Computed values

| Crystal | Method | Remark | D(0 K) [eV] |
|---|---|---|---|
| gas-phase reaction GaCl3(CO)⁻ → GaCl2(CO) + Cl⁻ | ωB97M-V//ωB97X-D3(BJ) | not checked against measurements | 2.48 |
| the gas-phase dissociation pyrazole⁺ → C3H3N2⁺ (SMILES C1=C[N]N=C1) + H | ωB97M-V//ωB97X-D3(BJ) | not checked against measurements | 4.97 |
| the gas-phase dissociation GeMe(CF3)⁻ → Ge(CF3) + CH3⁻ | ωB97M-V//ωB97X-D3(BJ) | not checked against measurements | 4.13 |
| gas-phase dissociation GaCl2(OPh)⁻ → GaCl2⁻ + OPh | ωB97M-V//ωB97X-D3(BJ) | not checked against measurements | 1.65 |